| compound | case | functional | remark | core-level Ga 2p binding-energy shift (relative to its element's mean in the defect-free film) [eV] |
|---|---|---|---|---|
| amorphous InGaZnO4 (a-InGaZnO4) | Ga atom (neighbours O at 1.90, 1.94, 2.02 and 2.15 Å; H at 1.56 Å; nearest metal Ga at 2.95 Å; 1.56 Å from the defect) at an O vacancy holding one H (charge -1; as H on metal; the missing O was bonded to 2 Ga and 1 Zn; nearest metals Ga at 1.9 Å, Zn at 2.5 Å, Ga at 2.9 Å, Ga at 3.1 Å and In at 3.6 Å) | r2SCAN ΔSCF | not checked against measurements; a learned potential made the glass; metals trap two of the electrons, and in HSE06 such forms are almost never as stable as charge +1; includes a lasting rearrangement of the glass; without the cell's charged background, about 0.2 eV higher per unit of positive charge | -0.19 |